First-principles data

Sb$_4$Se$_3$S$_3$ (space group P2$_1$/m) was studied in r2SCAN+rVV10, where its shear modulus of elasticity equals 14 GPa and its tensile modulus equals 36 GPa.
Pt$_2$MoO$_7$ (space group P2$_1$/c) was studied in PBEsol, where its shear modulus of elasticity equals 82 GPa and its tensile modulus equals 210 GPa.
Within r²SCAN, LiMn$_2$CuAs$_2$ (space group P4/nmm) is found to have a shear modulus of elasticity of 21 GPa and a tensile modulus of 57 GPa.
MgBe$_5$N$_4$ (space group R3m) was studied in r²SCAN, where its shear modulus of elasticity equals 139 GPa and its tensile modulus equals 340 GPa.
rock-salt indium mononitride (space group Fm$\bar{3}$m) was studied in r²SCAN, where its shear modulus of elasticity equals 110 GPa and its tensile modulus equals 275 GPa.
Within r2SCAN+U, CuCoO$_2$ (space group P4$_2$/mmc) is found to have a shear modulus of elasticity of 28 GPa and a tensile modulus of 78 GPa.
Within r²SCAN, Sc3Co4Pd2In3 (space group P-3m1) is found to have a shear modulus of elasticity of 64 GPa and a tensile modulus of 163 GPa.
Within r²SCAN, HfTaCrMn$_2$SiH$_3$ (space group Cm) is found to have a shear modulus of elasticity of 101 GPa and a tensile modulus of 245 GPa.
Within r2SCAN+U, dimanganese silicate (space group Pnma) is found to have a shear modulus of elasticity of 53 GPa and a tensile modulus of 140 GPa. In experiments on Mn2SiO4 (Pnma), the shear modulus is 54 GPa (olivine, single crystal, 298 K, isotropic average).
Within r²SCAN, Ba$_3$Sr$_4$La$_3$Gd$_3$NiTe$_{12}$ (space group P1) is found to have a shear modulus of elasticity of 22 GPa and a tensile modulus of 54 GPa.
TiVZn$_6$ (space group Fm$\bar{3}$m) was studied in r²SCAN, where its shear modulus of elasticity equals 58 GPa and its tensile modulus equals 147 GPa.
Within r²SCAN, Ba$_3$B$_{17}$O$_4$ (space group Pmn2$_1$) is found to have a shear modulus of elasticity of 125 GPa and a tensile modulus of 294 GPa.
FePtSi$_2$ (space group P2$_1$/c) was studied in r²SCAN, where its shear modulus of elasticity equals 108 GPa and its tensile modulus equals 270 GPa.
Within r²SCAN, MnAu (space group P4/mmm) is found to have a shear modulus of elasticity of 38 GPa and a tensile modulus of 104 GPa.
Ti12W16C19 (space group R3m) was studied in r²SCAN, where its shear modulus of elasticity equals 133.9 GPa and its tensile modulus equals 350 GPa.
PaNi$_2$Al$_3$ (space group P6/mmm) was studied in r²SCAN, where its shear modulus of elasticity equals 97 GPa and its tensile modulus equals 239 GPa.
Nd$_5$Co$_7$BH$_9$ (space group P4/nmm) was studied in r²SCAN, where its shear modulus of elasticity equals 53 GPa and its tensile modulus equals 134 GPa.
Within r²SCAN, SrOs$_2$O$_6$ (space group R32) is found to have a shear modulus of elasticity of 85 GPa and a tensile modulus of 221 GPa.
Within r²SCAN, V$_3$CrRu$_6$Zn$_2$ (space group P$\bar{3}$m1) is found to have a shear modulus of elasticity of 110 GPa and a tensile modulus of 287 GPa.
Within r²SCAN, Mn$_2$GaPo (space group I4/mmm) is found to have a shear modulus of elasticity of 17 GPa and a tensile modulus of 42 GPa.
SrCaNi$_2$O$_4$ (space group I4/mmm) was studied in r²SCAN, where its shear modulus of elasticity equals 81.2 GPa and its tensile modulus equals 200 GPa.
RbKLiAlF$_6$ (space group Pnma) was studied in r²SCAN, where its shear modulus of elasticity equals 22 GPa and its tensile modulus equals 58 GPa.
HfNbMn$_4$ (space group R3m) was studied in r²SCAN, where its shear modulus of elasticity equals 95 GPa and its tensile modulus equals 202 GPa.
Within PBEsol, CrAl$_4$C$_4$ (space group P2$_1$/m) is found to have a shear modulus of elasticity of 88 GPa and a tensile modulus of 226 GPa.